Simulation summary

## Au3CuIn2 (P4mm), (110) surface, 7.5 Å film
PBEsol results
surface energy: 0.61 J/m2

## rock-salt SiC (Fm-3m), (001) surface, 4.1 Å film
non-SCC DFTB (tight binding) results
surface energy: 1.02 J/m2
experiment: SiC (phase not stated): mean surface energy = 2.8 J/m² (ceramic)

## fluorite-type Ga2Au(110), 6.6 Å thick film
PBE+D3 results
remark: doubtful: it includes the strain energy of another functional's geometry
surface energy: 1.00 J/m2

## RuNiSi2 (Pmn21), (010) surface, 5.5 Å film
r2SCAN results
surface energy: 2.90 J/m2